Simulation summary

At the GGA-PBEsol level, Zr2AuAl2 [P4/mbm, No. 127] shows a softest optical mode frequency at q = 0 (negative if unstable) of 51.70 cm-1.
According to PET-MAD-S 1.6 (machine-learned potential), Hg5Se2Te3 [I-4m2, No. 119] has a softest optical mode frequency at q = 0 (negative if unstable) of 18.56 cm-1.
At the MACE-MPA-0 (machine-learned potential) level, YNiCu [Pmma, No. 51] shows a softest optical mode frequency at q = 0 (negative if unstable) of 84.38 cm-1.
At the SevenNet-l3i5 (machine-learned potential) level, FePdP [P4/nmm, No. 129] shows a softest optical mode frequency at q = 0 (negative if unstable) of 97.55 cm-1.
At the GGA-PBEsol level, Pb3SnS2Se2 [P4/mmm, No. 123] shows a softest optical mode frequency at q = 0 (negative if unstable) of -72.41 cm-1.
According to PET-OMat-S (machine-learned potential), MnTi2S4 [C2/m, No. 12] has a softest optical mode frequency at q = 0 (negative if unstable) of 126.6 cm-1.
At the PET-OMat-S (machine-learned potential) level, Pd2Zn3Al2 [C2/m, No. 12] shows a softest optical mode frequency at q = 0 (negative if unstable) of 97.04 cm-1.
At the GGA-PBEsol level, MgCuAs [P3m1, No. 156] shows a softest optical mode frequency at q = 0 (negative if unstable) of 61.07 cm-1.
At the GGA-PBEsol level, Ti2GaN [R3m] shows a softest optical mode frequency at q = 0 (negative if unstable) of 121.2 cm-1.
At the PET-OMat-S (machine-learned potential) level, Pt4NiCu4 [I4/mmm, No. 139] shows a softest optical mode frequency at q = 0 (negative if unstable) of 78.30 cm-1.
According to PET-OMat-S (machine-learned potential), NaFeO6I [P312] has a softest optical mode frequency at q = 0 (negative if unstable) of 116.8 cm-1.
At the GGA-PBEsol level, Ti5TaRu6 [Immm, No. 71] shows a softest optical mode frequency at q = 0 (negative if unstable) of 131.8 cm-1.
At the MACE-MPA-0 (machine-learned potential) level, Ti2PdNi2 [P4/mbm] shows a softest optical mode frequency at q = 0 (negative if unstable) of 80.38 cm-1.
At the PET-MAD-S 1.6 (machine-learned potential) level, TiAlN [I-4m2, No. 119] shows a softest optical mode frequency at q = 0 (negative if unstable) of 172.2 cm-1.
According to GGA-PBEsol, Ag4Al5 [I4/mmm, No. 139] has a softest optical mode frequency at q = 0 (negative if unstable) of 52.52 cm-1.
At the MACE-MPA-0+D3(BJ) (machine-learned potential) level, aluminum niobate (AlNbO4) [P2/c, No. 13] shows a softest optical mode frequency at q = 0 (negative if unstable) of 143.1 cm-1.